First-principles data

The (10-10) surface of CsW3Te3 in P63/m was studied in DFT (r2SCAN), where its r2SCAN energy change on adsorption of H2 without dissociation equals -0.07 eV. Within DFT (r2SCAN), Ba1 Hf1 O6 Rb1 Ta1 in Cmcm is found to have a formation energy from the elements of -3.2 eV atom⁻¹.